DFT results

## triclinic AuS2Sb in P-1, (100) slab, 10.7 Å thick
PBEsol results
ionization potential (IP): 5.71 eV

## zinc(II) bromide (ZnBr2), 2D form
r2SCAN results
ionization potential (IP): 7.30 eV

## trigonal BeMgTe3Zn in P3m1, (11-20) slab, 4.2 Å thick
HISS+SOC results
ionization potential (IP): 6.39 eV

## monoclinic AuCuS3Se in P2_1/m, (001) slab, 15.3 Å thick
PBEsol results
ionization potential (IP): 5.00 eV

## monoclinic BrF2GeTl in P2_1/m, 2D form, 1L
LDA results
ionization potential (IP): 5.98 eV

## MnO8Pt3, antimony substitutional on platinum in a sheet, 1 out of 9
r²SCAN+rVV10 results
ionization potential (IP): 6.16 eV

## orthorhombic barium magnesium tetrafluoride (BaMgF4) in Cmcm, (010) slab, 21.6 Å thick
r²SCAN+SOC results
ionization potential (IP): 8.73 eV

## trigonal Ag2S2Sr in P-3m1, (0001) slab, 6.9 Å thick
HLE17 results
ionization potential (IP): 5.68 eV